First-principles data

SiCH₂CHCH₂_ad → CH₂CHCH₂_ad + Si_ad on Si-terminated NiSi₂ (111) was studied in rev-vdW-DF2 (remark: not checked against measurements), where its reaction energy at infinite separation of the adsorbed species equals -0.05 eV.
atomic N adsorbed on Si-terminated hexagonal MoSi2(10-11) was studied in RPBE//rev-vdW-DF2 (remark: the same calculation in rev-vdW-DF2 missed its lab check), where its formation energy referenced to gas-phase NH₃ and H₂ equals 0.72 eV.
Within PBEsol on rescaled r2SCAN geometries, a free-standing 0.22 nm thick (110) film of W [Im-3m] (1 atomic layer, 300 K, current along [1-1-1]) (remark: not checked against measurements) is found to have a width-normalised ballistic conductance for a chemical potential shift of -0.2 eV of 9.10 G₀/nm, a width-normalised ballistic conductance for a chemical potential shift of -0.1 eV of 9.48 G₀/nm, a width-normalised ballistic conductance for a chemical potential shift of +0.1 eV of 9.32 G₀/nm and a width-normalised ballistic conductance for a chemical potential shift of +0.2 eV of 9.40 G₀/nm.
Within r2SCAN, crystalline InGaZnO₄ (R3m) at a substitutional Si doping level of 3.1×10²¹/cm³ (Zn-site fraction 25%) (host crystal with unmixed Ga and Zn layers at its undoped r2SCAN lattice constants, regularly spaced neutral dopants, without spin-orbit effects) (remark: the same calculation in HSE06 missed its lab check) is found to have a Drude effective mass in the c direction of the dopant-free host with the same number of electrons in rigid bands of 1.07 m_0 and an optical effective mass perpendicular to the c axis (undoped host, rigid bands, same electron concentration) of 0.707 m_0.